Simulation summary

tetragonal GeMg4O5 (I4/mmm) by HLE17 (remark: doubtful) → reflectance at 589 nm 13.24 %
Ba3Sb2P (P-62m) by r2SCAN → lattice constant a 9.034 Å, lattice constant c 6.776 Å, density 4.760 g/cm³, mean distance to the nearest neighbour 3.025 Å